Calculations on a Ru dopant on an Al site (Ru_Al) in luzonite Ga₀.₇₅Al₀.₂₅As (alloy with an ordered atomic arrangement) with DFT-r2SCAN (remark: this charge state isn't settled) yield a distance from the Ru atom to its nearest neighbour, As (charge -1) of 2.40 Å and a displacement of the Ru atom from the lattice site (charge -1) of 0.00 Å.
Calculations on Ru on Al's site in Al4Sb3As (P-43m) (an ordered alloy) with DD-RSH-CAM yield a distance from the Ru atom to its nearest neighbour, As (charge +1) of 2.40 Å, a displacement of the Ru atom from the lattice site (charge +1) of 0.09 Å, a distance from the Ru atom to its nearest neighbour, As (charge 0) of 2.46 Å, a displacement of the Ru atom from the lattice site (charge 0) of 0.15 Å, a distance from the Ru atom to its nearest neighbour, As (charge -1) of 2.49 Å and a displacement of the Ru atom from the lattice site (charge -1) of 0.09 Å.